DFT results

N substituting for O near the a-SiO2/a-InGaZnO4 interface, 1.1 Å from interface 2 on the amorphous InGaZnO4 side / HSE06 (remark: one site in one model; a metastable level; this method missed its lab check) / (0/-1) charge transition level above the VBM of amorphous InGaZnO4: 1.31 eV